compound & space group & functional & result \\
\hline
AgC$_{2}$Na & P4/mmm & GGA-PBEsol & elastic constant C13 3.99 GPa; elastic constant C33 402.2 GPa; elastic constant C44 3.26 GPa; Poisson's ratio (Hill average) 0.289 \\
HfIr$_{2}$La & P4/mmm & SG4 & elastic constant C13 131.3 GPa; elastic constant C33 273.9 GPa; elastic constant C44 42.67 GPa; Drude plasma energy (mean over directions) 5.099 eV; Drude plasma energy (in the basal plane) 5.170 eV; Drude plasma energy (along c) 4.956 eV \\
GaIO$_{6}$Ra & P312 & GGA-PBEsol & elastic constant C13 50.65 GPa; elastic constant C33 122.1 GPa; elastic constant C44 35.70 GPa; Poisson's ratio (Hill average) 0.309; longitudinal speed of sound in a polycrystal 4.842 km/s; transverse speed of sound in a polycrystal 2.543 km/s \\
AsBr₂ClSr₃ & P4/mmm & HSE & elastic constant C13 9.33 GPa; elastic constant C33 73.36 GPa; elastic constant C44 14.50 GPa; Poisson's ratio (Hill average) 0.234; longitudinal speed of sound in a polycrystal 4.002 km/s; transverse speed of sound in a polycrystal 2.358 km/s \\
AlInK$_{2}$Te$_{4}$ & I$\bar{4}$2m & HSE & elastic constant C13 6.64 GPa; elastic constant C33 57.87 GPa; elastic constant C44 9.04 GPa; Poisson's ratio (Hill average) 0.246; longitudinal speed of sound in a polycrystal 2.695 km/s; transverse speed of sound in a polycrystal 1.564 km/s \\
Ba$_{2}$PdSe & R$\bar{3}$m & GGA-PBEsol & elastic constant C13 27.62 GPa; elastic constant C33 55.25 GPa; elastic constant C44 24.44 GPa; Poisson's ratio (Hill average) 0.286; longitudinal speed of sound in a polycrystal 3.260 km/s; transverse speed of sound in a polycrystal 1.783 km/s \\
C$_{6}$Ge$_{2}$HfTi$_{3}$ & P3m1 & GGA-PBEsol & elastic constant C13 106.9 GPa; elastic constant C33 277.7 GPa; elastic constant C44 29.37 GPa; Poisson's ratio (Hill average) 0.353; longitudinal speed of sound in a polycrystal 6.465 km/s; transverse speed of sound in a polycrystal 3.084 km/s \\
Sc2LaCu & P4mm & GGA-PBEsol & elastic constant C13 48.94 GPa; elastic constant C33 63.08 GPa; elastic constant C44 28.26 GPa; Drude plasma energy (mean over directions) 3.042 eV; Drude plasma energy (in the basal plane) 3.462 eV; Drude plasma energy (along c) 1.948 eV \\
Zr2AgIn & P4/mmm & GGA-PBEsol & elastic constant C13 96.82 GPa; elastic constant C33 157.3 GPa; elastic constant C44 76.69 GPa; Drude plasma energy (mean over directions) 4.361 eV; Drude plasma energy (in the basal plane) 4.766 eV; Drude plasma energy (along c) 3.409 eV \\
Cu$_{2}$MoNi & P4mm & GGA-PBEsol & elastic constant C13 168.2 GPa; elastic constant C33 262.4 GPa; elastic constant C44 131.4 GPa; Poisson's ratio (Hill average) 0.317; longitudinal speed of sound in a polycrystal 5.781 km/s; transverse speed of sound in a polycrystal 2.992 km/s \\
AgAl$_{3}$Ti$_{2}$ & R$\bar{3}$m & HSE & elastic constant C13 59.86 GPa; elastic constant C33 254.6 GPa; elastic constant C44 75.51 GPa; largest spin moment on one atom 0.931 μB; Poisson's ratio (Hill average) 0.227; longitudinal speed of sound in a polycrystal 6.802 km/s \\
CdGa$_{2}$Se$_{2}$ & R$\bar{3}$m & GGA-PBEsol & elastic constant C13 7.89 GPa; elastic constant C33 24.49 GPa; elastic constant C44 2.54 GPa; Poisson's ratio (Hill average) 0.312 \\
KMg$_{4}$Sb$_{3}$ & R$\bar{3}$m & GGA-PBEsol & elastic constant C13 12.88 GPa; elastic constant C33 41.97 GPa; elastic constant C44 17.85 GPa; Poisson's ratio (Hill average) 0.235; longitudinal speed of sound in a polycrystal 3.971 km/s; transverse speed of sound in a polycrystal 2.336 km/s \\
InS$_{6}$Sc$_{3}$ & R3 & GGA-PBEsol & elastic constant C13 63.89 GPa; elastic constant C33 123.8 GPa; elastic constant C44 33.90 GPa; Poisson's ratio (Hill average) 0.338; longitudinal speed of sound in a polycrystal 5.994 km/s; transverse speed of sound in a polycrystal 2.963 km/s \\
CuIrV$_{2}$ & P4/mmm & GGA-PBEsol & elastic constant C13 193.6 GPa; elastic constant C33 266.2 GPa; elastic constant C44 138.0 GPa; Drude plasma energy (mean over directions) 5.901 eV; Drude plasma energy (in the basal plane) 6.442 eV; Drude plasma energy (along c) 4.633 eV \\
Au$_{2}$RhTa & P4/mmm & GGA-PBEsol & elastic constant C13 212.2 GPa; elastic constant C33 270.5 GPa; elastic constant C44 94.88 GPa; Poisson's ratio (Hill average) 0.393; longitudinal speed of sound in a polycrystal 4.146 km/s; transverse speed of sound in a polycrystal 1.739 km/s \\
Ge$_{2}$SSnTe$_{2}$ & P3m1 & GGA-PBEsol & elastic constant C13 28.44 GPa; elastic constant C33 54.02 GPa; elastic constant C44 38.11 GPa; Poisson's ratio (Hill average) 0.227; longitudinal speed of sound in a polycrystal 3.748 km/s; transverse speed of sound in a polycrystal 2.228 km/s \\
AgAlMg$_{2}$Te$_{4}$ & I$\bar{4}$2m & GGA-PBEsol & elastic constant C13 36.32 GPa; elastic constant C33 53.18 GPa; elastic constant C44 18.00 GPa; Poisson's ratio (Hill average) 0.353; longitudinal speed of sound in a polycrystal 3.643 km/s; transverse speed of sound in a polycrystal 1.734 km/s \\
BePRb & P6$_{3}$/mmc & GGA-PBEsol & elastic constant C13 8.57 GPa; elastic constant C33 86.46 GPa; elastic constant C44 21.44 GPa; Poisson's ratio (Hill average) 0.201; longitudinal speed of sound in a polycrystal 5.401 km/s; transverse speed of sound in a polycrystal 3.305 km/s \\
H$_{6}$IrY & R$\bar{3}$m & rVV10 & elastic constant C13 46.59 GPa; elastic constant C33 142.3 GPa; elastic constant C44 31.33 GPa; Poisson's ratio (Hill average) 0.273; longitudinal speed of sound in a polycrystal 4.498 km/s; transverse speed of sound in a polycrystal 2.512 km/s \\
Be$_{3}$Hg$_{2}$Te$_{6}$Zn & P3m1 & GGA-PBEsol & elastic constant C13 29.72 GPa; elastic constant C33 116.1 GPa; elastic constant C44 17.80 GPa; Poisson's ratio (Hill average) 0.303; longitudinal speed of sound in a polycrystal 3.508 km/s; transverse speed of sound in a polycrystal 1.866 km/s \\
CaCu2SiSe4 & I-42m & PBEsol+U+D4 & elastic constant C13 54.67 GPa; elastic constant C33 41.60 GPa; elastic constant C44 9.27 GPa; Poisson's ratio (Hill average) 0.423; longitudinal speed of sound in a polycrystal 3.481 km/s; transverse speed of sound in a polycrystal 1.270 km/s \\
KNaZn2As2 & P-3m1 & GGA-PBEsol & elastic constant C13 11.95 GPa; elastic constant C33 35.48 GPa; elastic constant C44 16.05 GPa; Poisson's ratio (Hill average) 0.220; longitudinal speed of sound in a polycrystal 4.201 km/s; transverse speed of sound in a polycrystal 2.519 km/s \\
CaMg5Sb4 & P-3m1 & r²SCAN & elastic constant C13 21.71 GPa; elastic constant C33 80.51 GPa; elastic constant C44 18.83 GPa; Poisson's ratio (Hill average) 0.291; longitudinal speed of sound in a polycrystal 4.333 km/s; transverse speed of sound in a polycrystal 2.352 km/s \\